Computed values

| Formula | Symmetry | Case | Theory | Remark | Result |
|---|---|---|---|---|---|
| tetragonal Hg2SnGeP4 | I-4 | - | SCAN0 | - | volume 23 Å³/atom |
| cubic Y6Al2N | Fm-3m | - | r²SCAN | - | shear modulus (Hill average) 44.69 GPa; Young's modulus (Hill average) 109.0 GPa; elastic constant C11 112.6 GPa; elastic constant C12 40.83 GPa; elastic constant C44 51.76 GPa; Poisson's ratio (Hill average) 0.220 |
| rhombohedral Na3LuBr6 | R3 | - | WC | - | volume 30 Å³/atom |
| HfIr3 | Pm-3m | at 2 GPa | r²SCAN | - | calculated band gap 0.0 eV |
| tetragonal Sc2FeCuCo4C2 | I4/mmm | - | r²SCAN | - | density of states within about 0.2 eV of the Fermi level 0.569 states/eV per atom |
| monoclinic In2AlGa3P4Sb2 | Cm | - | OFR2 | doubtful: it includes the strain energy of another functional's geometry | energy of formation -0.2 eV/atom |
| FeSi-type RuSi | P213 | +3% [001] uniaxial strain | r²SCAN | - | energy relative to the unstrained cell 6.679 meV/atom; uniaxial stress, positive in tension 5.301 GPa |
| tetragonal AgPd2Sn | P4mm | - | r²SCAN-L | - | volume 18 Å³/atom |